Compound, Symmetry, System, Method, Average nearest-neighbour interatomic distance [angstrom], z_max − z_min of the slab's atomic positions [angstrom], Shortest interatomic contact [angstrom]
tetragonal intermetallic TiAu2(001), I4/mmm, 12.7 Å thin film, PBEsol, 2.776, 11.24, 2.761
hexagonal KCaCO3F(11-20), P-6m2, 7.7 Å thin film, PBE, 1.784, 7.257, 1.270
rhombohedral cesium oxide Cs2O(11-20), R-3m, 8.5 Å thin film, PBE, 2.659, 6.867, 2.601
orthorhombic iridium cobalt nickel silicide IrCoNiSi6(100), Imm2, 7.6 Å thin film, PBEsol, 2.316, 5.818, 2.280